Zn₅Li₆O₈ (space group F222) was studied in r2SCAN meta-GGA, where its formation energy per atom equals -1.72 eV atom⁻¹.
Within r2SCAN meta-GGA, Rb2KScF6 (space group R3) is found to have a formation energy per atom of -3.55 eV atom⁻¹.